rev-vdW-DF2 predicts that the reaction Ru(chd)(CO)3* → Ru(chd)(CO)2* + CO* on Ru(10-15) precovered with 5.9 CO per nm² (1.69 nm² cell, chd: 1,3-cyclohexadiene) has a Ru-C distance in the transition state (breaking bond) of 2.73 Å, a magnitude of the transition state's imaginary frequency (rigid slab) of 84 cm-1, a net Bader charge on the adsorbate in the transition state of -0.98 e and a zero-point correction to the forward barrier of -0.03 eV.